Simulation summary

r²SCAN gives Tl<sub>3</sub>Hf<sub>4</sub>Zr<sub>2</sub>N<sub>4</sub> (#194) a calculated band gap of 0.00 eV. r²SCAN+rVV10 predicts that the (10-14) surface of AgGa(CO<sub>3</sub>)<sub>2</sub> (#148) has a surface energy of 0.65 J/m². the study of doping limits (r²SCAN, against HSE06's band edges) predicts that Li2Mg3Ge2Se8 (P-4) has a p-type doping limit above the valence-band top of 1.21 eV, a n-type doping limit below the conduction-band bottom of 0.95 eV and a lower doping limit of 0.95 eV. r²SCAN+U gives CaFe<sub>5</sub>O<sub>9</sub> (#14) a shear modulus of 79 GPa and a Young's modulus of 207 GPa. r²SCAN gives PbCu<sub>23</sub>GeAs<sub>7</sub>S<sub>32</sub> (#8) a net magnetic moment of 0.00 μB per atom. r²SCAN predicts that CaPt<sub>8</sub> (#139) has a bulk modulus of 215 GPa. r²SCAN gives MnAl<sub>30</sub>GeO<sub>48</sub> (#1) an energy above competing phases of 116 meV/atom. r²SCAN gives La2Ir5Ga2 (R-3m) a net magnetic moment of 0.00 μB per atom.